First-principles data

r²SCAN predicts that BaTa2O6 (P-31m) has a conduction-band density-of-states effective mass of 20 m0, a 300 K effective density of conduction-band states NC of 2.3e+21 cm⁻³, an energy distance from the lowest conduction band to the next of 0.00 eV, a hole effective mass of 1.3 m0, a hole DOS effective mass of 1.2 m0 and an effective density of states at the valence band edge at 300 K of 3.3e+19 cm⁻³. r2SCAN+rVV10 gives La12Co5Ru (C2/m) an atomic volume of 29.9 A^3/atom. r²SCAN gives PrMgSn (I4/mmm) an average net Bader charge per Pr atom of 1.30 e, an average net Bader charge per Mg atom of 1.05 e and an average net Bader charge per Sn atom of -2.35 e. r2SCAN+rVV10 predicts that Ba2CdNpS5 (Cmc21) has an abs(m_spin) on Np (SOC) of 2.76 μB and a net spin magnetic moment including spin–orbit interaction of 2.86 μB per formula unit. r²SCAN gives ErFe4Al8 (I4/mmm) an atomic volume of 14.5 A^3/atom. r²SCAN predicts that BaAg4Se3 (Cmcm) has a B/G of 5.92, a speed of longitudinal sound waves of 2.90 km/s, a sound velocity vT (shear mode) of 1.08 km/s, an average speed of sound of 1.22 km/s, a Debye temperature TD of 126 K and a minimum phonon thermal conductivity of 0.34 W/m-K. r²SCAN predicts that USiSe (I4/mmm) has a shortest Si–Si bond length of 2.74 Å and a U–Se nearest-neighbor distance of 2.92 Å. r2SCAN+U gives FeGeIrO6 (P-31c) an unscreened plasma frequency of 0.95 eV, a r.m.s. Fermi speed of 1.61 ×10⁵ m/s, a ρ0 × λ of 96.1 ×10⁻¹⁶ Ω m², a minimum plasma energy ħω_p of 0.40 eV, a ħω_p (max) of 1.13 eV and a ρ0λ along the best axis of 69.9 ×10⁻¹⁶ Ω m². r²SCAN predicts that MgCrNi6 (P4/mmm) has an average net Bader charge per Mg atom of 1.58 e, an average net Bader charge per Cr atom of 0.87 e and an average net Bader charge per Ni atom of -0.41 e. r²SCAN gives Y3Au4Al4 (Immm) a CIE L* of 74, an a* coordinate in CIELAB color space of 9, a b* of 15 and a CIE 1976 a,b chroma of 17. r²SCAN predicts that Cu3HfS4 (Amm2) has a Cu–S nearest-neighbor distance of 2.24 Å and a Hf–S nearest-neighbor distance of 2.49 Å. r²SCAN gives Ti5O2 (C2/c) a stiffness coefficient c44 of 108 GPa, a stiffness coefficient c55 of 98.1 GPa, a stiffness coefficient c66 of 62.7 GPa, a stiffness coefficient c15 of 6.1 GPa, a stiffness coefficient c25 of 1.3 GPa and a stiffness coefficient c35 of -14.3 GPa.